DFT results

We ran DFT-HSE06 on an yttrium dopant on an indium site in bixbyite In2O3 (Ia-3) (charge +1, spin 1/2, on the In site with 6 O at a mean 2.19 Å, about C2 symmetry, nucleus: In with 6 O at 2.12 to 2.26 Å, 2.26 Å from the atom with the most spin, mean of 2 alike) and found that its e²Qq/h of ¹¹⁵In is 167 MHz, its EFG asymmetry parameter η is 0.47, its integrated spin magnetization in the atom's Voronoi volume is -0.004 electrons, its N_s↑ − N_s↓ in the atom's PAW sphere is -0.002 electrons and its spin-up minus spin-down p occupation in the atom's PAW sphere is -0.003 electrons. When an In atom (bonded to 5 O; 2.63 Å from the defect) at interstitial H (charge -1; as H on metal; nearest metals Ga at 1.6 Å, Ga at 2.0 Å, In at 2.6 Å, Zn at 3.5 Å and Zn at 3.5 Å) in a-InGaZnO4 cooled at a rate of 270 × 10¹² K/s is calculated with HSE06 on r²SCAN geometries (remark: such values missed their lab check, which had only other elements; a learned potential made the glass; usually not the lowest form at this charge), the QCC C_Q for In-115 is 225 MHz. When a palladium dopant on a tungsten site in tungstenite (WS2) (P63/mmc) is calculated with DD-RSH-CAM, the maximum stable charge state, q_max is 0.00 e. When COS/NiAl(110), clean surface (molecularly adsorbed at 1.08 per nm²) is calculated with r²SCAN+rVV10 (remark: at best metastable, as a reacted form is lower in r2SCAN+rVV10), the Bader charge on the adsorbate (net, positive for electron loss) is -1.55 e and the ΔΦ_ads is 0.16 eV. When the reaction Hf(NMe2)4 → C8H23HfN4* + H* (by C-H scission; Hf(NMe2)4 = tetrakis(dimethylamido)hafnium) at a full inhibitor layer of ethanol (bound by EtOH → C2H5O* + ½ H2; 6.7 per nm²) on bare W(110) (1.48 nm² cell) is calculated with r²SCAN+rVV10 (remark: an unconfirmed saddle; the inhibitors move aside, over an unknown barrier), the d(C–H) of the reacting pair at the TS is 1.79 angstrom, the d(H–W) of the reacting pair at the TS is 2.16 angstrom and the d(C–W) of the reacting pair at the TS is 3.10 angstrom. When the reaction Ni(tmeda)* → Ni(CH3N(CH3)CH2CHN(CH3)CH3)* + H* on Ni-terminated δ-Ni2Si(100) (axes b < a < c) (tmeda: tetramethylethylenediamine) is calculated with optB88-vdW//rev-vdW-DF2 (remark: the same calculation in rev-vdW-DF2 missed its lab check; the barrier may be too low, as DFT didn't follow the whole path), the activation energy (E_a) relative to the adsorbed reactant state is 1.25 eV. We ran DFT-r2SCAN on Co at the Σ11 (332)[1-10] symmetric tilt grain boundary in fcc Cu (substituting for Cu 3.6 Å from the boundary plane, one solute atom per 1.20 nm²) (remark: this method missed its lab check) and found that its energy of the segregated solute minus that of the solute on a substitutional site in bulk Cu is 0.01 eV. When a Si dangling bond (backed by two Si and one O) with B in place of the Si near the interface of Al2O3 on Si(001) (d = 0.6 Å into Si, interface 2: lower Si(001)/Al2O3) is calculated with HISS (remark: one site in one model; one charge is only metastable; the same calculation in HSE06 missed its lab check), the thermodynamic charge-state transition energy (0/-1) from the top of the silicon valence band is 1.81 eV and the thermodynamic charge-state transition energy (-1/-2) from the top of the silicon valence band is 2.23 eV. We ran r²SCAN+rVV10 on an F atom (in a molecule with no bond to the surface; bonded to C; F-C 1.31 Å; one of 4 alike) of intact adsorbed hexafluorobutadiene on a-SiO2 functionalized with OH at 4.1 groups/nm² (θ = 0.69 nm⁻²) (remark: one small patch, and a learned potential made the glass; the surface is metastable, as it has a lower form) and found that its z coordinate relative to the highest non-hydrogen atom of the slab without adsorbate is -2.1 angstrom. When a free-standing (010) slab of polar orthorhombic (Pca21) ZrO2 with 6 cation layers (polar axis along c, 1 HCl adsorbed on each surface per 27 Å² cell) is calculated with HSE06 on r²SCAN+rVV10 geometries (remark: not checked against measurements; sensitive to the arrangement of H; the k-mesh can miss a band edge), the average bulk-based EA of the two surfaces is 3.54 eV. When Bi1 Nb3 (Pm-3n) (r2SCAN-relaxed structure) is calculated with DFT-PBEsol, the average Fermi velocity is 3.42 ×10⁵ m/s. When the reaction Si-O + HCl → Si-Cl + H-O of one molecule with one Si-O bond in fluorosilicate glass (SiOF) with 7% F (modelled as Si36F8O68) (at one 1.62 Å bond picked for a low transition state, with the attacked Si bonded to 4 O, and the leaving O to 2 Si at an angle of 131° to the bond) is calculated with r²SCAN on r²SCAN+rVV10 geometries (remark: not checked against measurements; the glass is a bond-switching model), the energy of the pre-reaction complex relative to the gas-phase molecule and the bare glass is -0.10 eV.